HSE06 on r2SCAN geometries gives an H atom (neighbours Ga at 1.71 Å (which has 3 O), Zn at 1.74 Å (3 O); nearest O at 2.79 and 2.91 Å) at an O vacancy holding one H (charge +1; as H on metal; the missing O was bonded to 1 Ga and 2 Zn; nearest metals Zn at 1.9 Å, Ga at 1.9 Å, Zn at 2.3 Å, Zn at 3.5 Å and In at 3.6 Å) in amorphous InGaZnO_x (In/Ga/Zn molar ratio 1/1/4) (remark: such values missed their lab check, which had only other elements; a learned potential made the glass) a ²H quadrupole coupling constant C_Q of 0.051 MHz and an electric-field-gradient (EFG) asymmetry η of 0.73.